Computed values

r2SCAN gives antifluorite Mg2Ge (space group Fm-3m, no. 225) a hole polaron coupling constant α of 0.35 and a Frohlich parameter (electron) of 0.26.
r2SCAN gives GaF3 (space group R-3c, no. 167) a 298 K rms displacement ⟨u_c²⟩^(1/2) of gallium atoms of 0.068 Å, a √⟨u_⊥c²⟩ of Ga at 298 K of 0.071 Å, a 298 K rms displacement ⟨u_c²⟩^(1/2) of fluorine atoms of 0.099 Å and a √⟨u_⊥c²⟩ of F at 298 K of 0.096 Å.
PBEsol + spin-orbit coupling gives B2 IrSc a Tc with μ* = 0.10 of 0.00 K and a Tc with μ* = 0.16 of 0.00 K.
r2SCAN + spin-orbit coupling gives CB electrons in α-AlF3 a S at carrier concentration 1e+18 cm⁻³ and T = 600 K of -506 μV/K, a S at carrier concentration 1e+19 cm⁻³ and T = 600 K of -310 μV/K and a S at carrier concentration 1e+20 cm⁻³ and T = 600 K of -133 μV/K.
HSE06 gives AlBi3O6 (space group Cmc21, no. 36) an electronic part of the relative permittivity (εel) of 5.24, a n of 2.29, an optical birefringence of 0.040, a below-gap reflectance of 0.154 and a high-frequency polarizability α∞ of 20.9 Å³ per formula unit.
r2SCAN gives Ca2Si5N8 (space group Cc, no. 9) a dNN(Si–N) of 1.67 Å and a dNN(Ca–N) of 2.31 Å.
HSE06 + spin-orbit coupling gives free holes in TiHf2S6 (space group C2/m, no. 12) a S at carrier concentration 1e+18 cm⁻³ and T = 600 K of 659 μV/K, a S at carrier concentration 1e+19 cm⁻³ and T = 600 K of 461 μV/K, a S at carrier concentration 1e+20 cm⁻³ and T = 600 K of 265 μV/K and a S at carrier concentration 1e+21 cm⁻³ and T = 600 K of 97 μV/K.
r2SCAN gives BeLiN2H5F4 (space group Pna21, no. 33) a wavenumber of the most intense Raman band of 3193 cm-1, an integrated intensity of the strongest Raman line as a percentage of the total of 22, a scattering efficiency of the most intense Raman band of 37 ×10⁻⁹ per cm per sr, a spectrally integrated Raman efficiency (all bands) of 170 ×10⁻⁹ per cm per sr and an average ion-clamped dielectric constant of 2.02.
r2SCAN+U gives BiMnO5As (space group P-1, no. 2) (at 600 kelvin) a median mean free path of heat carriers of 14 nm, a median vg of heat-carrying phonons of 2.2 km s⁻¹ and a median phonon lifetime (heat-carrying modes) of 6.0 ps.
r2SCAN gives Tl2BeF4 (space group Pnma) a dimensionless Fröhlich coupling strength for electrons of 5.32, a stabilisation energy of the electron polaron of 160 meV, an electron polaron effective mass of 3.1 mₑ and an average LO phonon energy of 28 meV.
r2SCAN and r2SCAN+rVV10 gives α-ZrI2 an electronic part of the relative permittivity (εel) of 13.5, a phonon contribution to the static permittivity of 0.91, a n of 3.67, an optical birefringence of 2.786, a below-gap reflectance of 0.327 and a high-frequency polarizability α∞ of 18.6 Å³ per formula unit.
r2SCAN gives EuAl3B4O12 (space group C2, no. 5) (at 600 kelvin) a phononic part of the thermal conductivity for heat flow along the crystallographic a axis of 3.4 W/(m K), a κph ∥ b of 3.4 W/(m K) and a lattice thermal conductivity along [001] of 3.2 W/(m K).